Calculated properties

Within hybrid DFT (HSE06), a neutral Ta monovacancy in tetragonal MgPd6Ta (P4/mmm, #123) (32 atoms per supercell) is found to have a density of states within about 0.4 eV of the Fermi level of 0.565 states/eV per atom.

triclinic Bi3P4S4Sb (P1, #1) was studied in r²SCAN+D3(BJ), where its mean electron mass equals 0.24 electron masses.

Within DFT (PBEsol), a (110) film of Fe2PdTi3 (thickness ≈ 8 Å, indices referred to the ordered cell, Co substituted for the outermost Fe) is found to have a density of states within about 0.2 eV of the Fermi level of 0.837 states/eV per atom.

Within DFT (PBEsol), rhombohedral As2BeK2Rb2 (11-20) (R-3m, #166) (film thickness 5.7 Å) is found to have an ionization potential of 1.89 eV.

The (101) surface of Hf2Ge (I4/mcm) (8.2 Å film) was studied in DFT (r2SCAN), where its mean distance to the nearest neighbour equals 2.748 Å, its distance between the film's outermost nuclei equals 6.648 Å and its shortest distance between two atoms equals 2.627 Å.

triclinic Ca3Ga3Ni2 (P-1, #2) was studied in r²SCAN+rVV10, where its density of states within about 0.4 eV of the Fermi level equals 0.476 states/eV per atom.

Bi incorporated on the Se sublattice (site 1 of 2) in trigonal Mo2Se2Te4V (P3m1, #156) (on 1 of 8 sublattice sites) was studied in r²SCAN+rVV10, where its substitution energy equals 1.73 eV.

Within DFT (PBEsol), trigonal NiPt2Si3Ti3 (11-20) (P3m1, #156) (film thickness 4.1 Å) is found to have a surface energy of 2.25 J/m².

As incorporated on the Se sublattice (site 1 of 6) in monoclinic Cd2Se3TeZn2 (Cm, #8) (on 1 of 12 sublattice sites) was studied in hybrid DFT (HSE06) (remark: doubtful: it includes the strain energy of another functional's geometry), where its substitution energy equals 2.30 eV.

Be substituting for Fe (next to 4 Fe and 4 Ge) in Fe3Ge (Fm-3m) (1 in 24) was studied in r²SCAN+rVV10, where its density of states within about 0.4 eV of the Fermi level equals 0.676 states/eV per atom, its spin polarisation near the Fermi level equals -44.67 %, its net spin moment of the cell equals 54.7 μB and its largest spin moment on one atom equals 2.724 μB.

Within DFT (r2SCAN), monoclinic AsBi2LaTeY3 (C2/m, #12) is found to have a density of states within about 0.4 eV of the Fermi level of 0.313 states/eV per atom and an energy of mixing from La4Bi2AsTe and Y4Bi2AsTe in the P2/m structure of 26.21 meV/atom.

Within DFT (PBEsol), tetragonal CuPY (110) (I4_1md, #109) (film thickness 5.5 Å) is found to have an ionization potential of 3.49 eV.

Mg5Ta4 (I4/mmm) was studied in AM05, where its density of states within about 0.4 eV of the Fermi level equals 0.580 states/eV per atom.

GdAgGe (P-62m) was studied in DFT (PBEsol), where its density of states within about 0.4 eV of the Fermi level equals 0.379 states/eV per atom, its spin polarisation near the Fermi level equals -40.72 % and its largest spin moment on one atom equals 6.996 μB.

Within hybrid DFT (HSE06), tetragonal Hf3Si (110) (I-4, #82) (film thickness 7.6 Å) is found to have a computed band gap of 0.00 eV.

tetragonal Al2CaTe4 (100) (P4/nbm, #125) (film thickness 12.0 Å) was studied in r²SCAN+D4 (remark: doubtful: it includes the strain energy of another functional's geometry), where its surface energy equals 0.26 J/m².

Within DFT (PBEsol), a neutral Mo-on-Nb antisite in cubic Mo2NbTi (Fm-3m, #225) (32-atom supercell, elemental reference states) is found to have a defect formation energy of -0.15 eV.

Within DFT (PBEsol), tetragonal Al5Ni3PtRu (110) (P4mm, #99) (film thickness 4.2 Å) is found to have a work function of 4.87 eV.

Within DFT (PBEsol), vacancy-ordered double perovskite cesium hexabromohafnate (111) (film thickness 6.2 Å) is found to have an electron affinity of 2.92 eV.

trigonal AsCNbTi (P-3m1, #164) was studied in BEEF-vdW, where its density of states within about 0.4 eV of the Fermi level equals 0.300 states/eV per atom.

monoclinic BiIn3Se (P2_1/m, #11) was studied in DFT (r2SCAN), where its volume equals 31.0 Å³ per atom.

U2IrC2 (I4/mmm) was studied in DFT (r2SCAN), where its density of states within about 0.4 eV of the Fermi level equals 0.915 states/eV per atom, its spin polarisation near the Fermi level equals 69.50 % and its largest spin moment on one atom equals 1.150 μB.

monoclinic CTaTi3 (C2/m, #12) was studied in DFT (r2SCAN), where its lattice constant a equals 9.676 Å, its lattice constant b equals 4.248 Å and its lattice constant c equals 8.164 Å.

monoclinic Be2CdS4Te4Zn5 (Cm, #8) was studied in hybrid DFT (HSE06), where its mean distance from Cd to its 4 nearest neighbours equals 2.599 Å and its mean distance from Zn to its 4 nearest neighbours equals 2.499 Å.

A (111)-oriented surface of cubic cobalt metal (Co) (Fm-3m, #225) (film thickness 6.0 Å) was studied in DFT (r2SCAN), where its density of states within about 0.2 eV of the Fermi level equals 0.994 states/eV per atom, its spin polarisation near the Fermi level equals -74.38 %, its largest spin moment on one atom equals 2.039 μB and its orbital moment of the most magnetic element equals 0.078 μB.

Within DFT (r2SCAN), N substituting for O (site 3 of 4) in BaGa4O7 (C2/c) (1 in 14) is found to have a net spin moment of the cell of 1 μB and a largest spin moment on one atom of 0.687 μB.

monoclinic Mg2Nb2O7 (110) (C2/m, #12) (film thickness 10.4 Å) was studied in hybrid DFT (HSE06), where its computed band gap equals 4.81 eV.

Within vdW-DF3-opt1, hexagonal Ge6MgNi6 (10-11) (P6/mmm, #191) (film thickness 11.4 Å) is found to have a work function of 4.09 eV.

Within EAM (force field), orthorhombic Ni5Ta (Cmmm, #65) is found to have a bulk modulus of 204 GPa.

Within TM, vanadium incorporated on the Nb sublattice in tetragonal InNb2 (I4/mmm, #139) (on 1 of 18 sublattice sites) (remark: doubtful: it includes the strain energy of another functional's geometry) is found to have a substitution energy of 0.26 eV.

Within HISS, a (001) film of O3SiV (approximately 10 Å thick, indexed in the unit cell of the ordered structure) (remark: not the ground state) is found to have a net moment of 0.50 μB per atom.

tetragonal Li2S4SiZn (100) (I-4, #82) (film thickness 11.1 Å) was studied in HISS, where its electron affinity equals 3.03 eV.